{"compound": "CoFe3", "space_group": "I4/mmm", "method": "r2SCAN", "interband ε2 averaged over 800–2500 nm": 26}